Calculated properties

crystal & symmetry & system & theory & optical transition energy (median) [eV] \\
\hline
Na2GeSSe2 & Cmc21 & on the lattice of Ag2GeSSe2 & PBEsol & 5.545 \\